Computed values

Crystal & Space group & Functional & Result \\
\hline
Ti3MnNi2Al3 & P-62m & r2SCAN & net magnetic moment 0.1 μB/atom \\
ThRhSn & P-62m & r2SCAN & shear modulus 52.7 GPa; Young's modulus 139 GPa; Poisson ratio 0.32; density 11.1 g/cm³; hydrostatic bulk modulus 128 GPa; universal anisotropy index 0.07 \\
HfCuBi & Pmma & r2SCAN+rVV10 & volume 22 Å³/atom \\
monoclinic KCu(HSeO3)2Br & P2/c, No. 13 & r2SCAN+U & mean Bader charge (K) 0.89 e; mean Bader charge (Cu) 1.23 e; mean Bader charge (H) 0.65 e; mean Bader charge (Se) 2.07 e; mean Bader charge (Br) -0.71 e; mean Bader charge (O) -1.14 e \\
LaCe2YN4 & P2/m & HSE06 & computed band gap 0.0 eV \\
cubic BaLaPd4 & F-43m, No. 216 & r2SCAN & plasma frequency 3.56 eV; rms Fermi velocity 3.80 ×10⁵ m/s; resistivity times mean free path 16.1 ×10⁻¹⁶ Ω m² \\
cubic NiGa2 & Fm-3m, No. 225 & r2SCAN & formation energy -0.3 eV/atom \\
monoclinic KTiCl4 & C2/c, No. 15 & r2SCAN+U+rVV10 & other spins edge below the valence band top 1.73 eV; other spins edge above the conduction band bottom 0.65 eV \\
triclinic Dy2Cu(SO4)2(TeO3)2 & P-1, No. 2 & r2SCAN & shear modulus 36.7 GPa; Young's modulus 91.5 GPa; Poisson ratio 0.25; density 5.54 g/cm³; hydrostatic bulk modulus 58.7 GPa; universal anisotropy index 0.69 \\
tetragonal CaPaMo2O8 & I-4, No. 82 & r2SCAN+U & magnetisation 0.24 T \\
monoclinic K5TlBr6 & C2/m, No. 12 & r2SCAN+rVV10 & distance to the next valence band 0.72 eV \\
EuMn2O8 & P-3m1 & r2SCAN+rVV10 & states at the Fermi level per eV per atom of its element (Eu 5d) 0.071; states at the Fermi level per eV per atom of its element (Eu 4f) 2.81; states at the Fermi level per eV per atom of its element (Mn 3d) 0.42; states at the Fermi level per eV per atom of its element (O 2p) 0.11 \\
CaCo4Ge6 & I-42m & r2SCAN & permittivity at 633 nm (ε1) 19; permittivity at 633 nm (ε2) 22 \\
Sr2TiO3F2 & P4/nmm & r2SCAN & electron mass (in the ab plane) 0.62 m_e \\
tetragonal SrPtAuGa2 & P4/nmm, No. 129 & r2SCAN & electrons per atom (filled shells, Pt 5d) 9.1; band centre from the Fermi level (filled shells, Pt 5d) -3.51 eV; electrons per atom (filled shells, Au 5d) 9.6; band centre from the Fermi level (filled shells, Au 5d) -4.98 eV; electrons per atom (filled shells, Ga 4s) 1.4; band centre from the Fermi level (filled shells, Ga 4s) -6.49 eV \\
VNi5Al4 & P4/mmm & r2SCAN+SOC & orbital moments (spins along c, V) -0.002 μB; orbital moments (spins along a, V) -0.005 μB \\